We ran r2SCAN on S substituting for I (SI) (next to 2 Ca and 1 Sr) in a sheet of Sr2CaI6 (1 of 18 replaced) and found that its calculated maximum gap around the Fermi energy is 3.035 eV and its calculated gap between the highest occupied and lowest unoccupied levels is 1.402 eV.

We ran PBEsol on a neutral Sn antisite on the Ti site (SnTi) in Zr3TiC2Sn2 (P3m1) (32-atom cell, chemical potentials of the pure elements) and found that its formation enthalpy is 4.04 eV.

We ran HSE06+D3(BJ) on a neutral interstitial Li atom (Li_i) in V2WMoS8 (P-6m2) (36 atoms per supercell) and found that its density of states within about 0.4 eV of the Fermi energy is 0.089 states/eV per atom, its spin polarization near the Fermi level is 35.34 %, its net magnetic moment of the simulation cell (spin only) is 5.048 μB and its largest atomic spin magnetic moment is 1.188 μB.

When S substituting for N (SN) (site 1 of 5) in Ta5WCN5 (Pm) (1 of 10 replaced) is calculated with r2SCAN, the density of states within about 0.4 eV of the Fermi energy is 0.230 states/eV per atom.

We ran SCAN+rVV10 on the (010) SnHg3Se4 surface (Pmn2_1) (15.0 Å thick layer) and found that its electron affinity is 4.00 eV.

We ran r2SCAN on a neutral N vacancy (next to 3 Nb and 3 Zr) in ZrTiNb2N4 (P3m1) (32-atom cell, from the pure elements) and found that its formation enthalpy is 3.40 eV.

We ran optB86b-vdW on Ni5Al3 (Cmmm) and found that its density of states within about 0.4 eV of the Fermi energy is 0.452 states/eV per atom.

We ran r²SCAN+D3(BJ) on P substituting for S (PS) (next to 3 W) in WMoS2Te2 (P2_1/m) (1 of 8 replaced) and found that its substitution energy E_sub is 1.58 eV.